Within RPBE//r²SCAN+rVV10, the etch step SOCl2(g) → Cl (on 1 Si) + SOCl (on 1 Si) (SOCl2 breaking its S-Cl bond) on clean Si(100)-p(2×2) with asymmetric dimers (1.18 nm² cell) (remark: not checked against measurements) is found to have a reactant adsorption energy (negative if bound) of -0.52 eV, a ΔE (separated reactants → product) of -1.82 eV and a reaction energy E_rxn of product formation at the best site located, referenced to infinitely separated reactants of -2.04 eV.

Within r²SCAN+rVV10, the etch step (*O)Si(OH)3 + H2O(g) → *OH + Si(OH)4(g) (H2O breaking the last Si-O back bond; once the site has reacted with 1 H2O) on SiO2(0001) (α-quartz, 9.7 geminal SiOH/nm²) (1.44 nm² cell) (remark: not checked against measurements) is found to have a reactant adsorption energy (negative if bound) of -0.68 eV, a reaction energy ΔE_r (free reactants → free products) of 1.16 eV, an overall reaction energy at the best site identified (reactants and products both separated) of 0.90 eV and a ΔE (separated reactants → adsorbed products) of -0.35 eV.

Within r²SCAN+rVV10, the etch step (*Si)2Ge(OH)2 + H2O(g) → (*Si)Ge(OH)3 + *SiH (H2O breaking the Ge-Si back bond; once the site has reacted with 1 H2O) on dimerized Si0.5Ge0.5(100)-(2×1) with all dimer atoms singly capped by hydrogen (at the Ge that starts bonded to O at 1.79, O at 1.80, Si at 2.40 and Si at 2.41 Å, whose 2.41 Å bond breaks, 1.22 nm² cell) (remark: not checked against measurements; one random arrangement of the alloy) is found to have a reactant adsorption energy (negative if bound) of -0.52 eV and a ΔE (separated reactants → product) of -0.05 eV.